Computed values

Compound, System, Theory, Remark, Result
"CoCp2 adsorbed on AlN(0001), with NH2 on three in four of the top Al atoms and NH3 on the rest", "coverage 1.00 per nm², intact", RPBE-D3//r2SCAN+rVV10, not checked against measurements; the slab has an unscreened polarization field, E_ads (negative for stable adsorption) -0.55 eV
TiBr4 adsorbed on Al-terminated Al3Ti(110) precovered with 7.1 Br per nm², 1.4 nm² cell, rev-vdW-DF2, this method missed its lab check on clean surfaces; the surface itself rearranges; the layer has a lower arrangement that the search missed; may include a further rebuilding of the surface, adsorption energy (negative values indicate binding) -0.44 eV
AlMe2(OiPr) adsorbed on amorphous Al2O3 with 7.2 F per nm², "molecular adsorbate, areal density 0.90 nm⁻²", rev-vdW-DF2//r2SCAN+rVV10, "not checked against measurements; one small patch, and a learned potential made the glass; counts from the monomer, though the vapour can be largely dimers; the surface is metastable, as it has a lower form; a bond of the surface opens", E_ads (negative for stable adsorption) -2.54 eV
"CO2 adsorbate on RuSi(110) in the CsCl structure, terminated by both Ru and Si, carrying 12.3 preadsorbed O per nm²", simulation cell of 0.97 nm² in the surface plane, rev-vdW-DF2, this method missed its lab check on clean surfaces; the surface itself rearranges; the layer has a lower arrangement that the search missed; the search may have missed a lower arrangement of the layer; may include a further rebuilding of the surface, adsorption energy (negative values indicate binding) -0.24 eV; adsorption energy difference from the bare surface (positive if weaker) -0.08 eV
HBr on unterminated Ge(111)-(2×2) adatom/rest-atom surface, "molecular adsorbate, areal density 0.60 nm⁻²", rev-vdW-DF2//r2SCAN+rVV10, "the same calculation in r2SCAN+rVV10 missed its lab check; at best metastable, as a reacted form is lower in r2SCAN+rVV10", E_ads (negative for stable adsorption) -0.31 eV
pyridine adsorbed on bare monoclinic ZrO2(001), "molecular adsorbate, areal density 0.93 nm⁻²", RPBE-D3//r2SCAN+rVV10, "the surface is metastable, as it has a lower form; a bond of the surface opens", E_ads (negative for stable adsorption) -1.57 eV
cyclo-C(CH2CH3)CH2CH2CH2CH adsorbed on Ir(100), -, rev-vdW-DF2, this method missed its lab check, adsorption energy (negative values indicate binding) -1.82 eV; formation energy relative to CH4(g) and H2(g) 4.06 eV
Al(CH3)2Cl adsorbed on Al/Ir-terminated IrAl(110) precovered with 2.9 PF3 per nm², 1.02 nm² cell, r2SCAN+rVV10//rev-vdW-DF2, the same calculation in rev-vdW-DF2 missed its lab check on clean surfaces; a bond is so stretched that an adsorbate may be little more than its pieces; it may split as it lands, adsorption energy (negative values indicate binding) -2.02 eV; adsorption energy difference from the bare surface (positive if weaker) 0.19 eV
"HNMe2 adsorbed on Si(100)-(2×1), with one Br on each dimer atom", "molecular adsorbate, areal density 0.85 nm⁻²", ωB97M-V//r2SCAN+rVV10, not checked against measurements, E_ads (negative for stable adsorption) -0.33 eV
H2 adsorbed on Si-terminated tetragonal WSi2(112) precovered with 4.8 CH per nm², 1.24 nm² cell, RPBE//rev-vdW-DF2, the same calculation in rev-vdW-DF2 missed its lab check on clean surfaces; the surface itself rearranges, adsorption energy (negative values indicate binding) 0.03 eV; adsorption energy difference from the bare surface (positive if weaker) 0.01 eV
adsorbed SiH2Cl2 on Si-terminated CoSi2(111) carrying 5.4 pre-adsorbed Co per nm², simulation cell of 1.12 nm² in the surface plane, RPBE//rev-vdW-DF2, the same calculation in rev-vdW-DF2 missed its lab check on clean surfaces; an adsorbed state may be short-lived; it may split as it lands, adsorption energy (negative values indicate binding) -1.40 eV
ruthenocene on a pristine TiC(100) surface, "molecular adsorbate, areal density 0.82 nm⁻²", rev-vdW-DF2, the same calculation in r2SCAN+rVV10 missed its lab check, E_ads (negative for stable adsorption) -0.55 eV
CH2CHCHCH2_ads on rhodium (100), -, optB88-vdW//rev-vdW-DF2, the same calculation in rev-vdW-DF2 missed its lab check, adsorption energy (negative values indicate binding) -2.64 eV; formation energy relative to CH4(g) and H2(g) 2.06 eV
NF3/MgO(100) adsorption system with a bare substrate, "molecular adsorbate, areal density 0.71 nm⁻²", rev-vdW-DF2//r2SCAN+rVV10, "not checked against measurements; at best metastable, as a reacted form is lower in r2SCAN+rVV10", E_ads (negative for stable adsorption) -0.22 eV
CF2/NiO(100) adsorption system with a bare substrate, "molecular adsorbate, areal density 0.73 nm⁻²", HSE06-D3//r2SCAN+rVV10, not checked against measurements; no Hubbard U, E_ads (negative for stable adsorption) -1.64 eV
MeOH adsorbed on a free monolayer of MoSe2, "molecular adsorbate, areal density 0.66 nm⁻²", ωB97M-V//r2SCAN+rVV10, not checked against measurements, E_ads (negative for stable adsorption) -0.26 eV